- monoclinic ZrO$_{2}$, manganese dopant on a zirconium site (MnZr), charge +2, spin 1/2, about C1 symmetry, nucleus: O with 3 Zr at 2.06 to 2.14 Å, 5.3 Å from the atom with the most spin: HSE (remark: the ground state is unsure; may be spin-contaminated) atomic p spin population ρ$_{p}$ (PAW sphere) -0.062 electrons
- h-BN, pair made of a boron monovacancy and a carbon dopant on a boron site (VB–CB), at the measured lattice, charge 0, spin 1, about Cs symmetry, nucleus: N with 2 B at 1.40 Å, with the most spin: HSE (remark: not fully relaxed) atomic p spin population ρ$_{p}$ (PAW sphere) 0.548 electrons